## Cs8SeSTe2 (space group P2/m, no. 10)
r2SCAN+rVV10 results
remark: doubtful
hole effective mass m_h* harmonically averaged over directions: 2.264 m_e

## MgTaPd6 (space group P4/mmm)
HISS results
calculated E_g: 0.00 eV

## MnGeN2 (space group P63/mmc)
GGA-PBEsol results
C13: 126.0 GPa
C33: 515.9 GPa
C44: 99.42 GPa
largest atomic spin magnetic moment: 2.193 Bohr magnetons
ν (Hill average): 0.257
v_L (polycrystal): 7.114 km/s
lab value: MnGeN2 (Pna21): ordered moment = 3.5 μB (for Mn, 298 K)

## Mn2Al5Ga (space group Pbam, no. 55)
r²SCAN results
remark: not the ground state
net magnetization: 0.00 μ_B/atom

## NbMoCo (space group I4mm, no. 107)
r²SCAN results
electronic density of states near the Fermi level (within about 0.2 eV): 0.970 states/eV per atom
average v_F: 3.927 10⁵ m/s

## Cs6TeSO8F2 (space group F-43m, no. 216), -1.5% isotropic strain within the (111) plane
r²SCAN results
E_strained − E_unstrained: 1.956 meV per atom
average of the two in-plane principal stresses (tension taken as positive): -0.693 GPa

## Sn2V2STe7 (space group P3m1, no. 156)
MACE-MPA-0 (machine-learned potential) results
remark: doubtful: it includes the strain energy of another functional's geometry
E_f: -0.14 eV/atom

## RuCo2CuAl4 (space group R-3m, no. 166)
r²SCAN results
atomic volume: 12.2 Å³/atom